crystal & system & theory & kinetic energy of the AlF centre-of-mass motion normal to the surface after 12.7 fs [eV] & kinetic energy of the AlF centre-of-mass motion normal to the surface after 23.1 fs [eV] & kinetic energy of the AlF centre-of-mass motion normal to the surface after 37.01 fs [eV] & kinetic energy of the AlF centre-of-mass motion normal to the surface after 53.89 fs [eV] & kinetic energy of the AlF centre-of-mass motion normal to the surface after 74.13 fs [eV] & kinetic energy of the AlF centre-of-mass motion normal to the surface after 97.78 fs [eV] \\
\hline
aluminum (111) (clean starting surface, added fluorine coverage 7.3 nm⁻²) & recoil ejection of AlF from the surface, whole AlF group kicked away from the surface along its normal, ligands shared with neighbours included, 7 Al-Al and 1 F-Al surface bonds, Al 4.69 Å below the topmost atom, 0.83 nm² slab cell at 0 K, single trajectory, 5.364 eV recoil & r2SCAN molecular dynamics & 4.62 & 3.71 & 2.72 & 1.88 & 1.24 & 0.83 \\